With MACE-MPA-0 (machine-learned potential), we obtain for Nb$_{2}$Ni$_{2}$In (P4/mbm) a shear modulus (Hill average) of 58.77 GPa, a Young's modulus (Hill average) of 157.9 GPa, an elastic constant C11 of 229.4 GPa, an elastic constant C12 of 114.9 GPa, an elastic constant C13 of 151.5 GPa and an elastic constant C33 of 216.4 GPa.
With PET-OMat-S (machine-learned potential), we obtain for RuCo$_{3}$Ni$_{3}$ (R3m) a shear modulus (Hill average) of 102.9 GPa, a Young's modulus (Hill average) of 261.1 GPa, an elastic constant C11 of 360.5 GPa, an elastic constant C12 of 129.4 GPa, an elastic constant C13 of 86.77 GPa and an elastic constant C33 of 363.5 GPa.
Calculations on Mg$_{3}$HgSe$_{4}$ (Pmm2) (keeping the Cd$_{3}$HgSe$_{4}$ lattice) with GGA-PBEsol yield a shear modulus (Hill average) of 15.88 GPa, a Young's modulus (Hill average) of 41.74 GPa, a Poisson's ratio (Hill average) of 0.314, a longitudinal speed of sound in a polycrystal of 3.688 km/s and a transverse speed of sound in a polycrystal of 1.921 km/s.
Calculations on IrCu$_{2}$Al$_{4}$ (Cmmm) with HSE (remark: doubtful: the k-mesh, or the interpolation on it, may be too coarse) yield a shear modulus (Hill average) of 90.29 GPa and a Young's modulus (Hill average) of 223.9 GPa.
With PET-OMat-S (machine-learned potential), we obtain for MnNiSb$_{2}$ (P$\bar{3}$m1) (remark: not the ground state) a shear modulus (Hill average) of 40.66 GPa, a Young's modulus (Hill average) of 101.1 GPa, an elastic constant C11 of 102.8 GPa, an elastic constant C12 of 26.14 GPa, an elastic constant C13 of 56.34 GPa and an elastic constant C33 of 123.0 GPa.
With MACE-MPA-0 (machine-learned potential), we obtain for Ir$_{4}$Fe (R$\bar{3}$m) a shear modulus (Hill average) of 174.9 GPa, a Young's modulus (Hill average) of 448.6 GPa, an elastic constant C11 of 645.1 GPa, an elastic constant C12 of 243.8 GPa, an elastic constant C13 of 192.4 GPa and an elastic constant C33 of 560.0 GPa.
With PET-OMAD-S (machine-learned potential), we obtain for V7Mo (P4/mmm) a shear modulus (Hill average) of 12.55 GPa, a Young's modulus (Hill average) of 36.77 GPa, an elastic constant C11 of 192.4 GPa, an elastic constant C12 of 185.3 GPa, an elastic constant C13 of 141.1 GPa and an elastic constant C33 of 239.1 GPa.
With GGA-PBEsol, we obtain for Ba2CaSb2 (P-3m1) a shear modulus (Hill average) of 10.18 GPa, a Young's modulus (Hill average) of 27.32 GPa, an elastic constant C11 of 43.81 GPa, an elastic constant C12 of 28.28 GPa and an elastic constant C13 of 16.60 GPa.
With GGA-PBEsol, we obtain for K$_{2}$HgGeSe$_{4}$ (I$\bar{4}$2m) a shear modulus (Hill average) of 10.88 GPa, a Young's modulus (Hill average) of 28.20 GPa, an elastic constant C11 of 38.43 GPa, an elastic constant C12 of 13.92 GPa and an elastic constant C13 of 9.66 GPa.
Calculations on Pb$_{3}$MgTeSSe$_{2}$ (C2/m) with MACE-MPA-0 (machine-learned potential) yield a shear modulus (Hill average) of 9.83 GPa, a Young's modulus (Hill average) of 27.35 GPa, a Poisson's ratio (Hill average) of 0.391, a longitudinal speed of sound in a polycrystal of 2.800 km/s, a transverse speed of sound in a polycrystal of 1.186 km/s and an elastic Debye temperature of 130.5 K.
Calculations on MoPt$_{4}$ (I4/m) with MEAM (force field) yield a shear modulus (Hill average) of 66.59 GPa, a Young's modulus (Hill average) of 184.6 GPa, an elastic constant C11 of 362.6 GPa, an elastic constant C12 of 233.8 GPa, an elastic constant C13 of 230.4 GPa and an elastic constant C33 of 327.1 GPa.
Calculations on Sc$_{2}$InGaO$_{6}$ (R3) (R3 atomic arrangement with 67% mixed pairs) with MACE-MPA-0 (machine-learned potential) yield a shear modulus (Hill average) of 62.72 GPa, a Young's modulus (Hill average) of 162.0 GPa, a highest zone-centre vibration of the computed cell of 658.5 cm⁻¹, an energy relative to the R-3 order with 67% unlike pairs of -8.111 meV/atom, a Poisson's ratio (Hill average) of 0.292 and a longitudinal speed of sound in a polycrystal of 6.610 km/s.